Simulation summary

* Bi2O2Sr5 [P4/mmm, #123]: r²SCAN+rVV10 average QTAIM atomic volume of Sr 20.2 Å^3, average QTAIM atomic volume of Bi 58.3 Å^3, average QTAIM atomic volume of O 19.6 Å^3
* Al2NbTi3 [P-3m1, #164]: DFT-r2SCAN average QTAIM atomic volume of Ti 12.6 Å^3, average QTAIM atomic volume of Nb 20.9 Å^3, average QTAIM atomic volume of Al 20.3 Å^3
* O7SbTl3 [Cmcm, #63]: DFT-r2SCAN average QTAIM atomic volume of Tl 15.8 Å^3, average QTAIM atomic volume of Sb 8.9 Å^3, average QTAIM atomic volume of O 12.8 Å^3
* Mn3VCl8 [R-3m]: r²SCAN+U+rVV10 average QTAIM atomic volume of Mn 11.1 Å^3, average QTAIM atomic volume of V 11.3 Å^3, average QTAIM atomic volume of Cl 28.1 Å^3